| Compound | Case | Functional | Remark | Substrate work function before coating [eV] |
|---|---|---|---|---|
| bare Al(111) surface | ordered monolayer of the amine C4H11N (R-NH2 → RNH2*, R = butyl), areal density 3.63 nm⁻², 1-molecule supercell | r2SCAN+rVV10 on rev-vdW-DF2 geometries | not checked against measurements | 4.17 |